Computed values

| compound | symmetry | system | functional | remark | nearest-neighbor Ar-Ge distance (charge state -2) [Å] |
|---|---|---|---|---|---|
| Ge4Se3S | P-1 | interstitial Ar, an ordered alloy | HSE06 | this charge state isn't settled | 2.88 |